DFT results

| formula | system | method | remark | Hf 4f7/2 XPS peak position on a binding-energy scale zeroed at the adsorbate-free surface's vacuum level and calibrated with one measured line [eV] |
|---|---|---|---|---|
| clean monoclinic HfO2(001) surface | surface Hf atom (bonded to 4 O, and to C of the adsorbate; 0.8 Å below the adsorbate-free surface's top heavy atom) beside reacted AlMe3 (split into C2H6Al (on Hf and O) and CH3 (on Hf)), surface coverage 0.95 nm⁻² | PBEsol ΔSCF on r2SCAN+rVV10 geometries | its lab check passed, but had no case like this; the surface is metastable, as it has a lower form; its calibration, in a metal, may not carry over; other products may be lower; less sure for a transition metal in a compound | 21.47 |